Calculated properties

Sc2HfNiCu2Al3 [No. 38] was studied in DFT (PBEsol), where its theoretical band gap Eg equals 0.00 eV. LaCuF6 [No. 166] (on the lattice of AcCuF6) was studied in r2SCAN meta-GGA, where its theoretical band gap Eg equals 1.45 eV. C3I3As3 [No. 167] (at 3 GPa) was studied in DD-r2SCANH, where its theoretical band gap Eg equals 1.79 eV. Within r2SCANh, Li5SbO5 [C2/m] (on the lattice of Li5BiO5) is found to have a theoretical band gap Eg of 4.30 eV.